Crystal; Case; Theory; Remark; Bond dissociation energy at 0 K [eV]
the gas-phase dissociation InMe(iPr) → InMe + iPr; -; B2GP-PLYP-D3(BJ)//ωB97X-D3(BJ); not checked against measurements; 0.67
the gas-phase dissociation Mo(CO)2(PH3) → Mo(CO)(PH3) + CO; -; B2GP-PLYP-D3(BJ)//ωB97X-D3(BJ); "not checked against measurements; a ground state's spin is unsure"; 2.83
reaction CH2FCHF(g) → CH2FCH(g) + F(g); parent molecule: 1,2-difluoroethyl radical; PBE0-D3(BJ)//ωB97X-D3(BJ); "not checked against measurements; a ground state's spin is unsure"; 5.17
the gas-phase dissociation PO(OH)2 → PO(OH) + OH; -; r²SCAN-D4//ωB97X-D3(BJ); not checked against measurements; 2.59
dissociation of gaseous Ti(OH)3 into Ti(OH)2 and OH; -; ωB97M-V//ωB97X-D3(BJ); not checked against measurements; 5.05
reaction RhH2F(g) → RhH2(g) + F(g); -; CCSD(T)//ωB97X-D3(BJ); "not checked against measurements; a species has a lower, rearranged form"; 3.69
gas-phase dissociation Cu(acac)(CO) → Cu(CO) + acac; acac: acetylacetonato; B2GP-PLYP-D3(BJ)//ωB97X-D3(BJ); not checked against measurements; 4.80
gas-phase dissociation InCl2(NEtMe) → InCl(NEtMe) + Cl; -; r²SCAN-D4//ωB97X-D3(BJ); not checked against measurements; 3.59
reaction WF4(NH2)(g) → WF3(NH2)(g) + F(g); -; ωB97M-V//ωB97X-D3(BJ); not checked against measurements; 5.25
gas-phase dissociation SeMe(iPr) → SeMe + iPr; -; ωB97M-V//ωB97X-D3(BJ); not checked against measurements; 2.46
reaction ReH3(g) → ReH2(g) + H(g); -; CCSD(T)//ωB97X-D3(BJ); "not checked against measurements; a ground state's spin is unsure"; 2.56
the gas-phase dissociation WO2Cl → WOCl + O; -; ωB97M-V//ωB97X-D3(BJ); not checked against measurements; 6.99
gas-phase dissociation AlMe(OH)2 → AlMe(OH) + OH; -; B2GP-PLYP-D3(BJ)//ωB97X-D3(BJ); not checked against measurements; 5.52
the gas-phase dissociation AlHF → AlF + H; -; CCSD(T)//ωB97X-D3(BJ); not checked against measurements; 1.37
gas-phase dissociation GeMe(vinyl) → Ge(vinyl) + CH3; -; PBE0-D3(BJ)//ωB97X-D3(BJ); not checked against measurements; 2.71
dissociation of gaseous Ni(CO)(N2) into Ni(CO) and N2; -; ωB97M-V//ωB97X-D3(BJ); not checked against measurements; 1.02
gas-phase dissociation HfI(NMe2) → HfI + NMe2; -; B2GP-PLYP-D3(BJ)//ωB97X-D3(BJ); "not checked against measurements; spin-contaminated"; 4.31
reaction IrO2Br(g) → IrOBr(g) + O(g); -; PBE0-D3(BJ)//ωB97X-D3(BJ); not checked against measurements; 4.90
the gas-phase dissociation GeCl2(OtBu) → GeCl2 + OtBu; -; B2GP-PLYP-D3(BJ)//ωB97X-D3(BJ); not checked against measurements; 1.88
reaction WO2Br2(g) → WOBr2(g) + O(g); -; ωB97M-V//ωB97X-D3(BJ); "not checked against measurements; a ground state's spin is unsure"; 6.81
gas-phase dissociation Ir(C5Me5)(C2H4) → Ir(C2H4) + C5Me5; -; PBE0-D3(BJ)//ωB97X-D3(BJ); not checked against measurements; 4.04
gas-phase dissociation RhMe(CO)2 → Rh(CO)2 + CH3; -; r²SCAN-D4//ωB97X-D3(BJ); not checked against measurements; 2.19
the gas-phase dissociation HfCl3(OSiH3) → HfCl2(OSiH3) + Cl; -; B2GP-PLYP-D3(BJ)//ωB97X-D3(BJ); not checked against measurements; 5.32
reaction HNCO(g) → HNC(g) + O(g); parent molecule: isocyanic acid; B2GP-PLYP-D3(BJ)//ωB97X-D3(BJ); not checked against measurements; 5.78
homolytic cleavage of the B–O bond in gaseous BO; -; B2GP-PLYP-D3(BJ)//ωB97X-D3(BJ); not checked against measurements; 8.31
gas-phase dissociation SH(NEt2) → S(NEt2) + H; -; r²SCAN-D4//ωB97X-D3(BJ); not checked against measurements; 2.75
reaction BF2Br(g) → BF2(g) + Br(g); -; B2GP-PLYP-D3(BJ)//ωB97X-D3(BJ); not checked against measurements; 4.32
the gas-phase dissociation BCl3(thf) → BCl2(thf) + Cl; thf: tetrahydrofuran; PBE0-D3(BJ)//ωB97X-D3(BJ); not checked against measurements; 4.89
the gas-phase dissociation Ni(EtCp)H → Ni(EtCp) + H; -; r²SCAN-D4//ωB97X-D3(BJ); not checked against measurements; 3.20
gas-phase dissociation Rh(dmae)2 → Rh(dmae) + dmae; dmae: 2-dimethylaminoethoxo; ωB97M-V//ωB97X-D3(BJ); "not checked against measurements; a ground state's spin is unsure; spin-contaminated"; 4.80
gas-phase dissociation AlH2(tBu) → AlH2 + tBu; -; r²SCAN-D4//ωB97X-D3(BJ); not checked against measurements; 2.54
dissociation of gaseous SiH3(OAc) into SiH3 and OAc; -; r²SCAN-D4//ωB97X-D3(BJ); not checked against measurements; 4.36